Computed values

[DFT (PBEsol)] cubic ZrCuF6 (Fm-3m), in the unit cell of ZrAuF6: spin polarisation near the Fermi level = -100 %, largest spin moment on one atom = 0.758 μB
[DFT (PBEsol)] hexagonal CePt2Zn3 (P6/mmm), -2% equibiaxial strain in (0001): spin polarisation near the Fermi level = 29.48 %, energy relative to the unstrained cell = 7.544 meV/atom, mean in-plane stress, positive in tension = -3.784 GPa